{"formula": "TiZrCN", "sg": "P4/mmm, #123", "case": "+1.5% uniaxial strain along [100]", "xc": "revTPSS", "D(E) averaged from about 0.2 eV below to about 0.2 eV above EF [states/eV per atom]": 0.324, "mean magnitude of the group velocity on the Fermi surface [10⁵ m/s]": 6.247, "energy relative to the unstrained structure [meV/atom]": 2.830, "stress along the uniaxial loading direction (positive for tension) [GPa]": 5.887}